BaNb2O3(AsO4)2 (space group R-3m) | r2SCAN | mean atoms-in-molecules (AIM) charge on Ba: 1.70 e | mean atoms-in-molecules (AIM) charge on Nb: 2.98 e | mean atoms-in-molecules (AIM) charge on As: 2.88 e | mean atoms-in-molecules (AIM) charge on O: -1.22 e
Ca6Zn5Ge (space group Cmmm) | r2SCAN | mean atoms-in-molecules (AIM) charge on Ca: 1.30 e | mean atoms-in-molecules (AIM) charge on Zn: -1.19 e | mean atoms-in-molecules (AIM) charge on Ge: -1.87 e
ZrWIr6 (space group P-6m2) | r2SCAN | mean atoms-in-molecules (AIM) charge on Zr: 1.83 e | mean atoms-in-molecules (AIM) charge on W: 1.32 e | mean atoms-in-molecules (AIM) charge on Ir: -0.53 e
CsB3S5 (space group P212121) | r2SCAN | mean atoms-in-molecules (AIM) charge on Cs: 0.87 e | mean atoms-in-molecules (AIM) charge on B: 1.71 e | mean atoms-in-molecules (AIM) charge on S: -1.20 e